First-principles data

Formula, Symmetry, Method, Result
Sn4Ag2La3, C2/m, DFT-r2SCAN, 5s-projected electron count per Sn site in the occupied bands 1.4; E_F-referenced center of mass of the occupied Sn 5s partial DOS -7.66 eV; 5p-projected electron count per Sn site in the occupied bands 3.0; E_F-referenced center of mass of the occupied Sn 5p partial DOS -2.38 eV
CuIr4La2P3, P-4m2, DFT-r2SCAN, imaginary part of the dielectric constant due to interband transitions at 0.5 eV 16; imaginary part of the dielectric constant due to interband transitions at 0.75 eV 16; imaginary part of the dielectric constant due to interband transitions at 1 eV 22; imaginary part of the dielectric constant due to interband transitions at 1.25 eV 25; imaginary part of the dielectric constant due to interband transitions at 1.5 eV 20; imaginary part of the dielectric constant due to interband transitions at 2 eV 21
Ir2CaSiAs, P4/nmm, DFT-r2SCAN, calculated E_gap 0.0 eV
IrNi, R-3m, DFT-r2SCAN, net magnetization 0.6 μB per atom